We ran r²SCAN on a substitutional Mn impurity at the Ga site in wurtzite gallium nitride (P6₃mc) (total magnetic moment 4 μB for q = 0 and 5 μB for q = -1) (remark: such barriers missed their lab check, and real ones can be far lower) and found that its Eb,n (classical, CC diagram, q = 0 before capture) is 0.04 eV, its Marcus barrier for electron capture in charge state 0 is 0.05 eV and its Marcus activation energy for hole capture by the defect in charge state -1 is 0.29 eV.

When the complex formed by an In vacancy and an O vacancy in IGZO (InGaZnO₄) (P2/m) (In and O sites in an ordered cation arrangement, the In site with 6 O neighbours (mean distance 2.19 Å), the O site with 3 In + 1 Zn (mean distance 2.12 Å), net moment of 1 μB in charge state 0 and 0 μB in charge state -1) is calculated with HISS (remark: such barriers missed their lab check, and real ones can be far lower), the Eb,n (classical, CC diagram, q = 0 before capture) is 0.17 eV, the Marcus barrier for electron capture in charge state 0 is 0.20 eV and the Marcus activation energy for hole capture by the defect in charge state -1 is 0.03 eV.

When a substitutional B impurity at the C site in 4H-silicon carbide (P6₃mc) (C_k site, net magnetic moment 1 μB when the charge is 0 and 0 μB when it is -1) is calculated with DD-r2SCAN (remark: the carrier changes its orbital on the way; from an extrapolated curve; such barriers missed their lab check, and real ones can be far lower), the Eb,p (classical, CC diagram, q = -1 before capture) is 0.12 eV.

We ran HSE on a substitutional Co impurity at the Hf site in ordered Hf₀.₅Zr₀.₅O₂ (Pc) (total magnetic moment 4 μB for q = -1 and 3 μB for q = -2) (remark: a real capture probably passes through an excited state; the host also self-traps holes; such barriers missed their lab check, and real ones can be far lower) and found that its Eb,p (classical, CC diagram, q = -2 before capture) is 0.36 eV and its Marcus activation energy for hole capture by the defect in charge state -2 is 0.19 eV.

We ran r²SCAN on a Ge interstitial in diamond cubic silicon (Fd3̄m) (total magnetic moment 0 μB for q = +2 and 1 μB for q = +1) (remark: one charge is never the lowest (negative U); from an extrapolated curve; such barriers missed their lab check, and real ones can be far lower) and found that its Eb,n (classical, CC diagram, q = +2 before capture) is 0.07 eV, its Marcus barrier for electron capture in charge state +2 is 0.02 eV and its Marcus activation energy for hole capture by the defect in charge state +1 is 0.28 eV.

We ran r²SCAN on a substitutional C impurity at the Si site in alpha-quartz silica (P3₂21) (total magnetic moment 1 μB for q = -1 and 0 μB for q = -2) (remark: it has rearranged away from the named sites; one charge is never the lowest (negative U); the same atoms are lower as another defect; a lower electronic state was found; such barriers missed their lab check, and real ones can be far lower) and found that its Eb,n (classical, CC diagram, q = -1 before capture) is 0.44 eV and its Marcus barrier for electron capture in charge state -1 is 0.38 eV.

When Ta on Hf's site in HfO2 (Pca21) (net spin 2 μB at charge -1 and 1 μB at charge -2) is calculated with r²SCAN (remark: one charge is never the lowest (negative U); from an extrapolated curve; such barriers missed their lab check, and real ones can be far lower), the Eb,n (classical, CC diagram, q = -1 before capture) is 0.53 eV, the Marcus barrier for electron capture in charge state -1 is 0.27 eV and the Marcus activation energy for hole capture by the defect in charge state -2 is 1.12 eV.

We ran HISS on a substitutional Nb impurity at the Si site in β-silicon nitride (total magnetic moment 0 μB for q = +1 and 1 μB for q = 0) (remark: such barriers missed their lab check, and real ones can be far lower) and found that its Eb,p (classical, CC diagram, q = 0 before capture) is 1.53 eV and its Marcus activation energy for hole capture by the defect in charge state 0 is 1.42 eV.

When a substitutional Cu impurity at the Ga site in β-gallium oxide (6-fold O-coordinated Ga site, mean distance 2.00 Å, total magnetic moment 3 μB for q = +1 and 2 μB for q = 0) is calculated with HSE (remark: the host also self-traps holes; such barriers missed their lab check, and real ones can be far lower), the Eb,p (classical, CC diagram, q = 0 before capture) is 0.10 eV.

We ran r²SCAN on a substitutional P impurity at the O site in bixbyite indium oxide (Ia3̄) (total magnetic moment 1 μB for q = +2 and 0 μB for q = +1) (remark: it has rearranged away from the named sites; one charge is never the lowest (negative U); the host also self-traps holes; such barriers missed their lab check, and real ones can be far lower) and found that its Eb,p (classical, CC diagram, q = +1 before capture) is 0.02 eV and its Marcus activation energy for hole capture by the defect in charge state +1 is 0.01 eV.

We ran DD-r2SCAN on a C interstitial in diamond-cubic germanium (total magnetic moment 0 μB for q = 0 and 1 μB for q = -1) (remark: the spin is unsure; a lower electronic state was found; the carrier changes its orbital on the way; one vibration describes it poorly; such barriers missed their lab check, and real ones can be far lower) and found that its Eb,p (classical, CC diagram, q = -1 before capture) is 0.16 eV.

We ran DD-r2SCAN on a vacancy of Si in HfSiO4 (I41/amd) (net spin 2 μB at charge -2 and 1 μB at charge -3) (remark: one charge is never the lowest (negative U); the spin is unsure; from an extrapolated curve; such barriers missed their lab check, and real ones can be far lower) and found that its Eb,n (classical, CC diagram, q = -2 before capture) is 1.97 eV and its Eb,p (classical, CC diagram, q = -3 before capture) is 0.72 eV.

When Co on Zr's site in monoclinic ZrO2 (P21/c) (net spin 4 μB at charge -1 and 3 μB at charge -2) is calculated with DD-r2SCAN (remark: the host also self-traps holes; from an extrapolated curve; such barriers missed their lab check, and real ones can be far lower), the Eb,p (classical, CC diagram, q = -2 before capture) is 0.63 eV.